DFT results

formula  case  method  remark  formation energy of the defect in the -1 charge state [eV]
Cl interstitial in amorphous In-Ga-O (In:Ga = 1:2)  at a site where it rests at charge -1 as a chloride ion, with Cl bonded to Ga at 2.38 Å, In at 2.55 Å, In at 2.75 Å, Fermi level at the conduction band minimum, against ½Cl2  r2SCAN meta-GGA  a learned potential made the glass; not checked against measurements; one site in one model; includes a lasting rearrangement of the glass  -0.69
one F atom replacing one O atom in amorphous In-Zn oxide (In:Zn atomic ratio 1:3)  at an O site originally bonded to Zn at 1.99 Å, Zn at 2.02 Å, In at 2.13 Å, In at 2.30 Å, Fermi level at the conduction band minimum, against ½F2 and ½O2  r2SCAN meta-GGA  a learned potential made the glass; not checked against measurements; one site in one model; in a larger cell the conduction band may take its electrons  1.08